{"formula": "β-phase Si3N4(0001) (areal densities: OH 6.0 nm⁻², NH 6.0 nm⁻²)", "case": "ordered monolayer of the silanetriol C11H26O4Si (O-H* + R-Si(OH)3 → O-Si(OH)2R* + H2O, R = 11-hydroxyundecyl), 2 molecules per nm², 1 per cell", "xc": "rev-vdW-DF2", "remark": "this kind of calculation missed its lab check; such changes were mostly too negative; the silanes aren't cross-linked", "change in work function on coating (the step in the vacuum level, with no band bending) [eV]": -0.80}